We ran r²SCAN+U on K2Cr3SbO8 (#12) and found that its average volume per atom is 14 Å³/atom.
We ran PBE force theorem on Mn2FePd6Cu (#119) (transition: Néel) and found that its Curie-Weiss temperature ΘCW from force-theorem exchange parameters is -450 K, its energy width of the spin-wave dispersion within the force-theorem approach is 138 meV and its magnon velocity from the magnetic force theorem is 12.3 km s⁻¹.